First-principles data

compound, space group, method, result
monoclinic Sr3Pt3Ga8, "C2/m, no. 12", r2SCAN, average Bader volume per Sr atom 17.3 Å³; average Bader volume per Pt atom 26.2 Å³; average Bader volume per Ga atom 18.1 Å³
monoclinic SnV2(PO4)3, "C2, no. 5", r2SCAN+U, average Bader volume per Sn atom 23.9 Å³; average Bader volume per V atom 7.4 Å³; average Bader volume per P atom 2.8 Å³; average Bader volume per O atom 15.5 Å³
triclinic C24H28B2N4Ni, "P-1, no. 2", r2SCAN+rVV10, average Bader volume per N atom 11.2 Å³; average Bader volume per H atom 6.9 Å³; average Bader volume per Ni atom 10.1 Å³; average Bader volume per B atom 2.3 Å³; average Bader volume per C atom 11.1 Å³
monoclinic Ba3BiSb, "P2_1/c, no. 14", r2SCAN+rVV10, average Bader volume per Ba atom 33.8 Å³; average Bader volume per Bi atom 65.1 Å³; average Bader volume per Sb atom 59.2 Å³
Co4Zn5, I4/mmm, r2SCAN, average Bader volume per Co atom 12.2 Å³; average Bader volume per Zn atom 12.3 Å³
monoclinic C7H8ClNO, "P2_1/c, no. 14", r2SCAN+rVV10, average Bader volume per C atom 9.6 Å³; average Bader volume per H atom 5.4 Å³; average Bader volume per O atom 16.6 Å³; average Bader volume per N atom 13.3 Å³; average Bader volume per Cl atom 36.5 Å³
rhombohedral Ca2Hf7O16, "R-3, no. 148", r2SCAN, average Bader volume per Ca atom 12.0 Å³; average Bader volume per Hf atom 9.9 Å³; average Bader volume per O atom 13.2 Å³
orthorhombic NbFe2B, "Cmcm, no. 63", r2SCAN, average Bader volume per Nb atom 13.0 Å³; average Bader volume per Fe atom 11.3 Å³; average Bader volume per B atom 9.2 Å³